DFT results

PBE+D3(BJ) gives a freestanding sheet of TlLuAsCl (No. 160) (thickness 1 layer) a mean distance to the nearest neighbour of 2.819 Å, a height between the outermost atoms of 4.964 Å and a lattice constant a of 4.002 Å.
PBEsol predicts that a (110)-oriented surface of tetrataenite (FeNi) (14.0 Å thick layer) has a mean distance to the nearest neighbour of 2.448 Å, a distance between the film's outermost nuclei of 12.19 Å and a shortest distance between two atoms of 2.422 Å.
PBEsol predicts that a (11-20)-oriented surface of Nb2CN (No. 156) (8.1 Å thick layer) has a mean distance to the nearest neighbour of 1.997 Å, a distance between the film's outermost nuclei of 6.632 Å and a shortest distance between two atoms of 1.948 Å.
PBEsol predicts that the (100) surface of SiO2 (Pna21) (10.2 Å film) has a mean distance to the nearest neighbour of 1.580 Å, a distance between the film's outermost nuclei of 8.988 Å and a shortest distance between two atoms of 1.527 Å.
PBEsol predicts that the (010) surface of NbW4 (Fmmm) (9.0 Å film) has a mean distance to the nearest neighbour of 2.692 Å, a distance between the film's outermost nuclei of 6.832 Å and a shortest distance between two atoms of 2.666 Å.
PBE predicts that the (010) surface of AgCu2Sn (P21/m) (8.9 Å film) has a mean distance to the nearest neighbour of 2.669 Å, a distance between the film's outermost nuclei of 7.056 Å and a shortest distance between two atoms of 2.588 Å.
PBE gives a thin film exposing the (010) face of MoTi (approx. thickness: 12 Å, orientation: {110} (parent cubic basis), substitution: Al for outermost Ti) a mean distance to the nearest neighbour of 2.655 Å, a height between the outermost atoms of 9.533 Å and a distance from a replaced site to the nearest atom of the rest of the film of 2.702 Å.
PBEsol gives a (010)-oriented surface of FeB-type hafnium monosilicide (No. 62) (9.4 Å thick layer) a mean distance to the nearest neighbour of 2.531 Å, a distance between the film's outermost nuclei of 7.661 Å and a shortest distance between two atoms of 2.414 Å.
r2SCAN predicts that a (11-20)-oriented surface of wurtzite aluminum antimonide (13.0 Å thick layer) has a mean distance to the nearest neighbour of 2.654 Å, a distance between the film's outermost nuclei of 11.36 Å and a shortest distance between two atoms of 2.623 Å.
PBEsol gives a (001)-oriented surface of clinocervantite (antimony tetroxide) (3.9 Å thick layer) a mean distance to the nearest neighbour of 1.942 Å, a distance between the film's outermost nuclei of 2.437 Å and a shortest distance between two atoms of 1.899 Å.
PBEsol gives a thin film exposing the (11-20) face of ZnSiCS (~8 Å thick, indexed on the ordered crystal's axes, outermost S replaced by Se) a mean distance to the nearest neighbour of 1.981 Å, a height between the outermost atoms of 8.080 Å and a distance from a replaced site to the nearest atom of the rest of the film of 2.311 Å.
PBEsol predicts that the (001) surface of HfMoSi (Pnma) (4.1 Å film) has a mean distance to the nearest neighbour of 2.569 Å, a distance between the film's outermost nuclei of 2.401 Å and a shortest distance between two atoms of 2.487 Å.
PBE gives a thin film exposing the (001) face of niobium carbide (NbC) (thickness ≈ 11 Å, V substituted for the outermost Nb) a mean distance to the nearest neighbour of 2.110 Å, a height between the outermost atoms of 8.840 Å and a distance from a replaced site to the nearest atom of the rest of the film of 1.977 Å.
PBEsol predicts that a freestanding sheet of SnVS4 has a mean distance to the nearest neighbour of 2.397 Å, a height between the outermost atoms of 2.869 Å, a lattice constant a of 3.404 Å, a lattice constant b of 6.214 Å and a mean distance from S to its 3 nearest neighbours of 2.466 Å.
PBE predicts that a (001)-oriented surface of RuTiSi (No. 62) (10.9 Å thick layer) has a mean distance to the nearest neighbour of 2.449 Å, a distance between the film's outermost nuclei of 9.380 Å and a shortest distance between two atoms of 2.326 Å.
PBEsol gives the (11-20) surface of TiRh (R-3m) (7.3 Å film) a mean distance to the nearest neighbour of 2.556 Å, a distance between the film's outermost nuclei of 5.860 Å and a shortest distance between two atoms of 2.486 Å.
PBE gives a (100)-oriented surface of Al4Ti (No. 12) (10.9 Å thick layer) a mean distance to the nearest neighbour of 2.726 Å, a distance between the film's outermost nuclei of 10.02 Å and a shortest distance between two atoms of 2.662 Å.
PBEsol gives a (100)-oriented surface of Fe2YSi2 (No. 139) (5.9 Å thick layer) (remark: doubtful) a mean distance to the nearest neighbour of 2.385 Å, a distance between the film's outermost nuclei of 3.975 Å and a shortest distance between two atoms of 2.193 Å.
PBE predicts that a thin film exposing the (0001) face of indium (In) (thickness ≈ 14 Å, Cu substituted for the outermost In) has a mean distance to the nearest neighbour of 2.821 Å, a height between the outermost atoms of 9.110 Å and a distance from a replaced site to the nearest atom of the rest of the film of 2.693 Å.
r2SCAN predicts that a (001)-oriented surface of copper(I) sulfide (Cu2S) (No. 96) (13.0 Å thick layer) has a mean distance to the nearest neighbour of 2.237 Å, a distance between the film's outermost nuclei of 11.80 Å and a shortest distance between two atoms of 2.114 Å.
PBEsol predicts that a (100)-oriented surface of Ni2BaAsP (No. 107) (5.9 Å thick layer) has a mean distance to the nearest neighbour of 2.421 Å, a distance between the film's outermost nuclei of 4.640 Å and a shortest distance between two atoms of 2.142 Å.
PBEsol gives the (111) surface of Cs2ZrI6 (Fm-3m) (13.3 Å film) a mean distance to the nearest neighbour of 3.095 Å, a distance between the film's outermost nuclei of 9.980 Å and a shortest distance between two atoms of 2.834 Å.
PBEsol predicts that the (001) surface of beta-MoB (Cmcm) (4.6 Å film) has a mean distance to the nearest neighbour of 2.009 Å, a distance between the film's outermost nuclei of 2.957 Å and a shortest distance between two atoms of 1.773 Å.
PBEsol predicts that a (11-20)-oriented surface of AlGaNAs (No. 156) (5.3 Å thick layer) has a mean distance to the nearest neighbour of 2.016 Å, a distance between the film's outermost nuclei of 4.540 Å and a shortest distance between two atoms of 1.829 Å.
r2SCAN gives a (001)-oriented surface of ordered Zr0.5Ti0.5Si2 (No. 13) (6.4 Å thick layer) a mean distance to the nearest neighbour of 2.455 Å, a distance between the film's outermost nuclei of 5.964 Å and a shortest distance between two atoms of 2.367 Å.
PBE predicts that a (100)-oriented surface of VTaN2 (No. 44) (5.8 Å thick layer) has a mean distance to the nearest neighbour of 2.028 Å, a distance between the film's outermost nuclei of 4.213 Å and a shortest distance between two atoms of 1.968 Å.
r2SCAN predicts that a (010)-oriented surface of Ti2CN (No. 65) (17.0 Å thick layer) has a mean distance to the nearest neighbour of 2.096 Å, a distance between the film's outermost nuclei of 15.10 Å and a shortest distance between two atoms of 1.998 Å.
r2SCAN+rVV10 gives a freestanding sheet of carbon (C) (No. 69) (5L) a mean distance to the nearest neighbour of 1.417 Å, a height between the outermost atoms of 13.49 Å and a mean spacing of the layers of 3.373 Å.
PBEsol predicts that the (11-20) surface of CSi3 (P3m1) (6.7 Å film) has a mean distance to the nearest neighbour of 1.977 Å, a distance between the film's outermost nuclei of 6.497 Å and a shortest distance between two atoms of 1.820 Å.
PBE predicts that a (10-10)-oriented surface of Al3Cu2 (No. 164) (10.8 Å thick layer) has a mean distance to the nearest neighbour of 2.481 Å, a distance between the film's outermost nuclei of 9.636 Å and a shortest distance between two atoms of 2.456 Å.
PBE predicts that a (11-20)-oriented surface of WC-type vanadium nitride (No. 187) (4.1 Å thick layer) has a mean distance to the nearest neighbour of 1.960 Å, a distance between the film's outermost nuclei of 2.601 Å and a shortest distance between two atoms of 1.913 Å.
PBEsol predicts that a thin film exposing the (001) face of Zr2Cu (thickness ≈ 11 Å, Hf substituted for the outermost Zr) has a mean distance to the nearest neighbour of 2.764 Å, a height between the outermost atoms of 8.689 Å and a distance from a replaced site to the nearest atom of the rest of the film of 2.717 Å.